Computed values

Ge2 Hf3 N4 Nb2 (P-6m2) by r²SCAN → ΔE_f -1.27 eV per atom
Ge1 Ir1 O4 (Pmma) by r²SCAN → ΔE_f -1.33 eV per atom
Cs1 Te3 Y2 (P-3m1) by r2SCAN+rVV10 → ΔE_f -1.63 eV per atom
CoIn2Sn (P42/mnm) by r²SCAN → ΔE_f 0.10 eV per atom
Ca1 Mg4 Te5 (R-3m) by r2SCAN+rVV10 → ΔE_f -1.17 eV per atom
V4SiSb2 (I4/mcm) by r²SCAN → ΔE_f -0.40 eV per atom
Ge1 O6 Sn2 (P321) by r2SCAN+rVV10 → ΔE_f -1.92 eV per atom
Ca3Sc8In3S16 (R-3m) by r²SCAN → ΔE_f -1.96 eV per atom
Ag4 Cd1 F12 Hf2 O1 (C2/m) by r2SCAN+rVV10 → ΔE_f -2.65 eV per atom
Lu2 S3 (R-3m) by rev-vdW-DF2 → ΔE_f -2.03 eV per atom
Ba4AsTe2Br (I4/mmm) by r2SCANh → ΔE_f -2.04 eV per atom
Cl6 Na2 V1 (P-3) by r2SCAN+rVV10 → ΔE_f -1.74 eV per atom
Al3 As2 Ga1 Sb2 (Pmn21) by r2SCAN+rVV10 → ΔE_f -0.36 eV per atom
Cs3 Mn2 Se4 (Cmcm) by r2SCAN+rVV10 → ΔE_f -1.15 eV per atom
K1 N2 Re1 (Cmce) by r2SCAN+rVV10 → ΔE_f -0.31 eV per atom
TaNi12CuZn2 (I4/mmm) by r²SCAN → ΔE_f -0.14 eV per atom